Crystal	Symmetry	Theory	Relative permittivity ε_r (electronic contribution, averaged over directions)	Zero-frequency electronic refractive index (directional average)
NaLiCO3	C2/m, no. 12	PBE	2.341	1.530